{"compound": "ZrRhPt", "space_group": "P63/mmc", "method": "r²SCAN", "bare intraband plasma frequency ħω_p [eV]": 3.91, "minimum Drude plasma frequency over polarization directions [eV]": 3.72, "lowest-energy plasmon [eV]": 9.47, "solar-weighted absorptance of an optically thick sample [%]": 45, "light transmittance τv of a 10 nm layer [%]": 15, "width of the hyperbolic region [eV]": 0.00}
{"compound": "La3Te2S", "space_group": "C2/m", "method": "r²SCAN+rVV10", "bare intraband plasma frequency ħω_p [eV]": 2.71, "minimum Drude plasma frequency over polarization directions [eV]": 1.58, "lowest-energy plasmon [eV]": 10.94, "solar-weighted absorptance of an optically thick sample [%]": 52, "light transmittance τv of a 10 nm layer [%]": 72, "width of the hyperbolic region [eV]": 0.04}
{"compound": "Sr2InGe", "space_group": "P21/m", "method": "r²SCAN", "bare intraband plasma frequency ħω_p [eV]": 2.03, "minimum Drude plasma frequency over polarization directions [eV]": 1.11, "lowest-energy plasmon [eV]": 11.23, "solar-weighted absorptance of an optically thick sample [%]": 57, "light transmittance τv of a 10 nm layer [%]": 28, "width of the hyperbolic region [eV]": 0.26}
{"compound": "La3ZnAl2", "space_group": "P-3m1", "method": "r²SCAN", "bare intraband plasma frequency ħω_p [eV]": 2.75, "minimum Drude plasma frequency over polarization directions [eV]": 2.70, "lowest-energy plasmon [eV]": 11.89, "plasmonic quality factor −ε1/ε2 at 633 nm": 0.02, "solar-weighted absorptance of an optically thick sample [%]": 39, "light transmittance τv of a 10 nm layer [%]": 17}
{"compound": "La2TaIr3", "space_group": "R-3m", "method": "r²SCAN", "bare intraband plasma frequency ħω_p [eV]": 4.83, "minimum Drude plasma frequency over polarization directions [eV]": 4.62, "lowest-energy plasmon [eV]": 14.15, "solar-weighted absorptance of an optically thick sample [%]": 44, "light transmittance τv of a 10 nm layer [%]": 19, "width of the hyperbolic region [eV]": 0.00}
{"compound": "V2Mo2C3", "space_group": "C2/m", "method": "r²SCAN", "bare intraband plasma frequency ħω_p [eV]": 4.24, "minimum Drude plasma frequency over polarization directions [eV]": 3.41, "lowest-energy plasmon [eV]": 12.75, "solar-weighted absorptance of an optically thick sample [%]": 40, "light transmittance τv of a 10 nm layer [%]": 21, "width of the hyperbolic region [eV]": 0.00}
{"compound": "Ba2PdAg3", "space_group": "Fmmm", "method": "r²SCAN", "bare intraband plasma frequency ħω_p [eV]": 3.78, "minimum Drude plasma frequency over polarization directions [eV]": 2.98, "lowest-energy plasmon [eV]": 7.53, "plasmonic quality factor −ε1/ε2 at 633 nm": 0.17, "solar-weighted absorptance of an optically thick sample [%]": 50, "light transmittance τv of a 10 nm layer [%]": 41}
{"compound": "MgGaSi", "space_group": "Pnma", "method": "r²SCAN", "bare intraband plasma frequency ħω_p [eV]": 5.88, "minimum Drude plasma frequency over polarization directions [eV]": 3.60, "lowest-energy plasmon [eV]": 14.69, "plasmonic quality factor −ε1/ε2 at 633 nm": 0.29, "solar-weighted absorptance of an optically thick sample [%]": 32, "light transmittance τv of a 10 nm layer [%]": 16}